Calculated properties

[HSE06-D3(BJ)//r2SCAN+rVV10 with a ωB97M-V cluster correction] H/4H-SiC(0001) at a coverage of one H on every surface Si site, etch step (*C)3Si• + Cl2(g) → (*C)3SiCl + Cl(g) (the dangling bond taking Cl from Cl2), 0.98 nm² cell (remark: not checked against measurements; its electronic state is in doubt; on the hexagonally stacked one of this polytype's two terraces): energy required to desorb the volatile reaction product = 0.16 eV
[ωB97M-V//r2SCAN+rVV10 with a CCSD(T) cluster correction] amorphous SiO2 with an OH coverage of 4.1 nm⁻², etch step (*O)2SiF2 + HF(g) + NH3(g) → (*O)SiF3 + *OH + NH3(g) (HF breaking the Si-O back bond, with NH3 as the proton's relay), at a site where one Si atom starts bonded to F at 1.58, F at 1.58, O at 1.59, O at 1.61 Å, 1.45 nm² cell (remark: not checked against measurements; a better way to the gas may need less; one patch of a glass that a learned potential made; one site of one small amorphous model; the product is barely a minimum; the reference surface relaxed to a lower form; the surface is metastable, as it has a lower form): reaction energy of the product desorption step = 0.73 eV